First-principles data

CuH2O12Se4Sr2 (space group P-1) by DFT (r2SCAN) -> electron mass (along a) 3.7 m_e
Ba2KO6Pu (space group P21/c) by DFT (r2SCAN) -> electron mass (along b) 23 m_e, electron mass (at 5° from the normal to the ab plane) 47 m_e
ClLi5S2 (space group P21/c) by DFT (r2SCAN) -> electron mass (along b) 0.41 m_e, electron mass (at 2° from [10−1]) 0.45 m_e, electron mass (at 23° from [101]) 0.72 m_e
FrMgGaF6 (space group Imma) by DFT (r2SCAN) -> electron mass (along b) 0.48 m_e, electron mass (along a) 0.49 m_e, electron mass (along c) 0.50 m_e
AtBr7Pb4 (space group P3m1) by r2SCAN+rVV10 -> electron mass (in the ab plane) 0.35 m_e
HfPu3S8Tl3 (space group R-3m) by r2SCAN+rVV10 -> electron mass (in the ab plane) 5.6 m_e
Br6Rb4Sr (space group R-3c) by r2SCAN+rVV10 -> electron mass (in the ab plane) 0.39 m_e, electron mass (along c) 0.36 m_e
EuKO8S2 (space group P-1) by DFT (r2SCAN) -> electron mass (at 16° from a) 10 m_e, electron mass (at 17° from [111]) 24 m_e, electron mass (at 24° from [01−1]) 48 m_e
Cd2FeO6Sb (space group R3) by r2SCAN+U -> electron mass (in the ab plane) 0.29 m_e, electron mass (along c) 0.30 m_e
C7H5ClN4 (space group P-1) by r2SCAN+rVV10 -> electron mass (at 3° from a) 3.0 m_e, electron mass (at 6° from b) 7.8 m_e
CsKN2O6 (space group C2/c) by DFT (r2SCAN) -> electron mass (along [101]) 1.9 m_e, electron mass (along b) 2.4 m_e, electron mass (at 13° from [10−1]) 4.7 m_e
Sb2Se6Tl3Tm (space group C2/m) by r2SCAN+rVV10 -> electron mass (at 7° from [10−1]) 0.14 m_e, electron mass (along b) 0.34 m_e, electron mass (at 14° from [101]) 0.39 m_e
GeLa2NiO6 (space group P21/c) by r2SCAN+U -> electron mass (normal to the ab plane) 1.6 m_e, electron mass (along a) 2.9 m_e, electron mass (along b) 2.9 m_e
Al2Ba2P4Sr (space group C2/m) by r2SCAN+rVV10 -> electron mass (along b) 0.17 m_e, electron mass (along c) 0.65 m_e, electron mass (normal to the bc plane) 1.2 m_e
Ba2MoN4Zn (space group Pmmn) by DFT (r2SCAN) -> electron mass (along b) 0.44 m_e, electron mass (along a) 0.73 m_e, electron mass (along c) 3.6 m_e
Mg2O8SrV2 (space group I41cd) by DFT (r2SCAN) -> electron mass (in the ab plane) 16 m_e, electron mass (along c) 8.0 m_e